* BuSH adsorbed on bare θ-TaN(0001), ending in Ta, coverage 1.12 per nm², reacted: split into C4H8 (on Ta), S (on Ta) and 2 × H (on Ta), 1 S-C, 1 C-H and 1 S-H bonds opened: vdW-DF2 (remark: the same calculation in r2SCAN+rVV10 missed its lab check; the surface is metastable, as it has a lower form; other products may be lower) adsorption energy of the reacted state relative to the gas-phase molecule (negative if exothermic) -4.79 eV
* adsorbed HCOOH on Si(110):H with every surface Si site bearing one H, coverage 0.80 per nm², reacted: CH3O2 (with H from the surface, on Si): rev-vdW-DF2//r²SCAN+rVV10 (remark: not checked against measurements; other products may be lower) adsorption energy of the reacted state relative to the gas-phase molecule (negative if exothermic) -0.98 eV
* AlMe2(OiPr) adsorbed on TiN(111), with a full layer of O in the places of the next N, and H on one O in three, coverage 1.08 per nm², reacted: AlC5H14O (with H from the surface, on O): r²SCAN+rVV10 (remark: not checked against measurements; an idealized termination; counts from the monomer, though the vapour can be largely dimers; other products may be lower) adsorption energy of the reacted state relative to the gas-phase molecule (negative if exothermic) -2.59 eV
* SiH4 adsorbed on bare monoclinic HfO2(-111), coverage 0.76 per nm², reacted: split into SiH3 (on O) and H (on Hf), 1 Si-H bond opened: ωB97M-V//r²SCAN+rVV10 (remark: not checked against measurements; other products may be lower) adsorption energy of the reacted state relative to the gas-phase molecule (negative if exothermic) -1.03 eV
* AlMe2(OiPr) adsorbed on fluorinated β-Ga2O3(010), with 2.9 terminal F and 8.7 bridging F per nm², coverage 0.73 per nm², reacted: split into AlC4H10O (on F and Ga) and CH3 (on Ga), 1 Al-C bond opened: ωB97M-V//r²SCAN+rVV10 (remark: not checked against measurements; counts from the monomer, though the vapour can be largely dimers; the surface is metastable, as it has a lower form; other products may be lower) adsorption energy of the reacted state relative to the gas-phase molecule (negative if exothermic) -4.23 eV
* HCOOH adsorbed on the clean Rh(111) surface, coverage 1.01 per nm², reacted: split into CHO2 (on Rh) and H (on Rh), 1 C-H bond opened: rev-vdW-DF2 (remark: the same calculation in r2SCAN+rVV10 missed its lab check; other products may be lower) adsorption energy of the reacted state relative to the gas-phase molecule (negative if exothermic) -1.21 eV
* PhSH adsorbed on Ru(0001), with a quarter layer of O in hcp hollows (2×2), coverage 0.99 per nm², reacted: split into C6H5S (on O and Ru) and H (on Ru), 1 S-H bond opened: vdW-DF2 (remark: not checked against measurements; other products may be lower) adsorption energy of the reacted state relative to the gas-phase molecule (negative if exothermic) -0.13 eV
* acetic acid adsorbed on bare monoclinic ZrO2(-111), coverage 0.75 per nm², reacted: split into C2H3O2 (on Zr) and H (on O), 1 O-H bond opened: HSE06-D3//r²SCAN+rVV10 (remark: other products may be lower) adsorption energy of the reacted state relative to the gas-phase molecule (negative if exothermic) -2.75 eV
* O2 adsorbed on α-cristobalite SiO2(101) with 2.4 OSiMe3 and 2.4 OH per nm², coverage 0.61 per nm², reacted: CH3O2 (with CH3 from the surface, on Si): HSE06-D3//r²SCAN+rVV10 (remark: not checked against measurements; one of several forms of this termination; other products may be lower) adsorption energy of the reacted state relative to the gas-phase molecule (negative if exothermic) -1.89 eV
* HF adsorbed on bare α-Al2O3(1-102), coverage 0.82 per nm², reacted: split into F (on Al) and H (on O), 1 F-H bond opened: r²SCAN+rVV10 (remark: not checked against measurements) adsorption energy of the reacted state relative to the gas-phase molecule (negative if exothermic) -2.25 eV
* I2 adsorbed on the clean Cu(111) surface, coverage 1.14 per nm², reacted: split into 2 × I (on Cu), 1 I-I bond opened: vdW-DF2 (remark: the same calculation in r2SCAN+rVV10 missed its lab check) adsorption energy of the reacted state relative to the gas-phase molecule (negative if exothermic) -2.69 eV
* O3 adsorbed on Ge(100)-(2×1), with one OH and one H on each dimer, and every OH on the same side of the row, coverage 0.78 per nm², reacted: split into O (on Ge) and O2 (on Ge), 1 O-O bond opened: r²SCAN+rVV10 (remark: not checked against measurements; other products may be lower) adsorption energy of the reacted state relative to the gas-phase molecule (negative if exothermic) -5.87 eV
* CF3COOH adsorbed on Si0.5Ge0.5(100)-(2×1), with one H on each dimer atom, coverage 0.82 per nm², reacted: C2H2O2F3 (with H from the surface, on Si): r²SCAN+rVV10 (remark: not checked against measurements; one random arrangement of the alloy; other products may be lower) adsorption energy of the reacted state relative to the gas-phase molecule (negative if exothermic) -1.54 eV
* SiH2(NHtBu)2 adsorbed on hydroxylated anatase TiO2(001), with 4.7 terminal OH per nm², coverage 0.39 per nm², reacted: its Si on 1 O, rearranged, and in the adsorbate 1 Si-H bond opened and 1 N-H bond formed: r²SCAN+rVV10 (remark: not checked against measurements; electrons probably enter the slab's conduction band, so it's sensitive to the cell and method; the real surface's reconstruction is left out; other products may be lower) adsorption energy of the reacted state relative to the gas-phase molecule (negative if exothermic) -1.68 eV
* B<sub>2</sub>H<sub>6</sub> adsorbed on an amorphous Si<sub>3</sub>N<sub>4</sub> surface carrying 4.3 NH<sub>2</sub> and 4.3 NH groups per nm², coverage 0.86 per nm², reacted: 1 of its B on 1 N, rearranged, and in the adsorbate 1 B-H bond opened: r²SCAN+rVV10 (remark: not checked against measurements; one small patch, and a learned potential made the glass; the surface is metastable, as it has a lower form; other products may be lower) adsorption energy of the reacted state relative to the gas-phase molecule (negative if exothermic) -0.99 eV
* AlMe3 adsorbed on fluorinated bixbyite In2O3(111), with 10.1 F per nm², coverage 0.56 per nm², reacted: split into AlCH3 (on F) and C2H6 (unbound), 2 Al-C bonds opened and 1 C-C bond formed: r²SCAN+rVV10 (remark: not checked against measurements; electrons probably enter the slab's conduction band, so it's sensitive to the cell and method; one of several forms of this termination; counts from the monomer, though the vapour can be largely dimers; other products may be lower) adsorption energy of the reacted state relative to the gas-phase molecule (negative if exothermic) -4.88 eV
* Mo(C<sub>6</sub>H<sub>6</sub>)<sub>2</sub> over Mo(110) half covered by a (2×1) O adlayer in threefold hollows, coverage 0.89 per nm², reacted: split into MoC6H6 (on Mo and O) and C6H6 (unbound), 6 Mo-C bonds opened: r²SCAN+rVV10 (remark: not checked against measurements; other products may be lower) adsorption energy of the reacted state relative to the gas-phase molecule (negative if exothermic) -2.67 eV
* InCl3 adsorbed on bare Co(0001), coverage 1.19 per nm², reacted: split into In (on Co) and 3 × Cl (on Co), 3 In-Cl bonds opened: vdW-DF2 (remark: the same calculation in r2SCAN+rVV10 missed its lab check; counts from the monomer, though the vapour can be largely dimers; other products may be lower) adsorption energy of the reacted state relative to the gas-phase molecule (negative if exothermic) -3.04 eV
* ethanethiol adsorbed on clean GaN(10-10), coverage 1.01 per nm², reacted: split into C2H5S (on Ga) and H (on N), 1 S-H bond opened: RPBE-D3//r²SCAN+rVV10 (remark: not checked against measurements; other products may be lower) adsorption energy of the reacted state relative to the gas-phase molecule (negative if exothermic) -2.61 eV
* AlMe2(OiPr) adsorbed on Ir(111), with a quarter layer of O in fcc hollows (2×2), coverage 0.98 per nm², reacted: split into AlC4H10O (on Ir and O) and CH3 (on O), 1 Al-C bond opened: vdW-DF2 (remark: not checked against measurements; counts from the monomer, though the vapour can be largely dimers; other products may be lower) adsorption energy of the reacted state relative to the gas-phase molecule (negative if exothermic) -2.22 eV
* AlMe3 adsorbed on bare WC(0001), ending in W, coverage 1.14 per nm², reacted: split into AlC2H6 (on W) and CH3 (on W), 1 Al-C bond opened: r²SCAN+rVV10 (remark: this method missed its lab check; counts from the monomer, though the vapour can be largely dimers; other products may be lower) adsorption energy of the reacted state relative to the gas-phase molecule (negative if exothermic) -3.26 eV